Computed values

- ScBe₂B₂C (I4/mmm), without spin polarization: r2SCAN volumetric mass density 2.84 g/cc, cohesive energy per atom 5.56 eV/atom, D(E_F) 0.296 per eV per atom
- cubic rhenium trioxide: r2SCAN volumetric mass density 7.39 g/cc, energy above the lowest-energy combination of other phases -523 meV atom⁻¹, D(E_F) 0.21 per eV per atom [experiment: density 7.43 g/cm³]
- Ba₂ZnAs₂ (Ibam): r2SCAN volumetric mass density 5.29 g/cc, energy above the lowest-energy combination of other phases -64 meV atom⁻¹, cohesive energy per atom 3.42 eV/atom
- body-centered cubic silver orthophosphate: r2SCAN+rVV10 volumetric mass density 6.49 g/cc, cohesive energy per atom 4.30 eV/atom [experiment: density 6.37 g/cm³ (cubic, 298 K)]
- K₂MgPd₂ (P4/nmm): r2SCAN volumetric mass density 2.87 g/cc, energy above the lowest-energy combination of other phases 68 meV atom⁻¹, cohesive energy per atom 2.61 eV/atom, D(E_F) 0.41 per eV per atom
- Ba5O4(O2) (Cm): r2SCAN volumetric mass density 5.84 g/cc, cohesive energy per atom 5.04 eV/atom
- Ca₂Mg₁₄Ag₃ (R3̄m): PBEsol volumetric mass density 2.89 g/cc, D(E_F) 0.44 per eV per atom
- K₂CdI₂F₂ (I4/mmm): optB86b-vdW volumetric mass density 4.31 g/cc, energy above the lowest-energy combination of other phases -5 meV atom⁻¹
- InNb₆Te₈ (P3̄): r2SCAN+rVV10 volumetric mass density 7.70 g/cc, energy above the lowest-energy combination of other phases 7 meV atom⁻¹, cohesive energy per atom 4.74 eV/atom, D(E_F) 0.35 per eV per atom
- ordered Cs₀.₅Rb₀.₅Br₂Cl (Pmn2₁): r2SCAN+rVV10 volumetric mass density 3.76 g/cc, energy above the lowest-energy combination of other phases -1 meV atom⁻¹, cohesive energy per atom 2.48 eV/atom
- Cs₂PdF₄ (P4/mmm): r2SCAN+rVV10 volumetric mass density 4.49 g/cc, energy above the lowest-energy combination of other phases -2 meV atom⁻¹, cohesive energy per atom 3.77 eV/atom
- Nd₄Ti₄O₉Se₅ (P4/mmm): r2SCAN volumetric mass density 5.69 g/cc, energy above the lowest-energy combination of other phases 41 meV atom⁻¹
- bismuth(III) phosphate (I4₁/amd): r2SCAN volumetric mass density 6.43 g/cc, cohesive energy per atom 4.90 eV/atom [experiment: BiPO4 (P21/m): density 6.323 g/cm³]
- ScCo2Be3 (P6/mmm): r2SCAN volumetric mass density 4.75 g/cc, energy above the lowest-energy combination of other phases 40 meV atom⁻¹, cohesive energy per atom 4.36 eV/atom, D(E_F) 0.59 per eV per atom
- SrCu₂Ga (R3̄m): r2SCAN+rVV10 volumetric mass density 5.78 g/cc, energy above the lowest-energy combination of other phases -10 meV atom⁻¹, cohesive energy per atom 3.58 eV/atom, D(E_F) 0.45 per eV per atom
- TaNCl (P2₁/m): r2SCAN volumetric mass density 7.00 g/cc, energy above the lowest-energy combination of other phases 42 meV atom⁻¹, cohesive energy per atom 6.07 eV/atom, D(E_F) 0.11 per eV per atom
- Al2GeC2 (P-3m1): r2SCAN volumetric mass density 3.97 g/cc, energy above the lowest-energy combination of other phases 622 meV atom⁻¹, cohesive energy per atom 4.79 eV/atom, D(E_F) 0.14 per eV per atom
- BaHf₂Se₄ (C2/m): r2SCAN+rVV10 volumetric mass density 7.13 g/cc, cohesive energy per atom 5.45 eV/atom, D(E_F) 0.44 per eV per atom
- K₂CuBAs₂ (C2/m): r2SCAN+rVV10 volumetric mass density 3.11 g/cc, energy above the lowest-energy combination of other phases 282 meV atom⁻¹, cohesive energy per atom 3.20 eV/atom
- LaAu₂In₂ (P4/nmm): r2SCAN volumetric mass density 10.45 g/cc, cohesive energy per atom 3.79 eV/atom, D(E_F) 0.551 per eV per atom
- Cu₂PtBr₆ (R3̄): r2SCAN+rVV10 volumetric mass density 5.91 g/cc, energy above the lowest-energy combination of other phases 13 meV atom⁻¹, cohesive energy per atom 2.95 eV/atom
- Tl₂MgO₂ (R3̄m): rev-vdW-DF2 volumetric mass density 9.00 g/cc
- Ba₃PdGa₅ (P6̄2m): PBEsol volumetric mass density 5.86 g/cc, D(E_F) 0.91 per eV per atom
- LiPt₂Zn (P4/mmm): r2SCAN volumetric mass density 14.07 g/cc, energy above the lowest-energy combination of other phases 17 meV atom⁻¹, cohesive energy per atom 4.23 eV/atom, D(E_F) 0.32 per eV per atom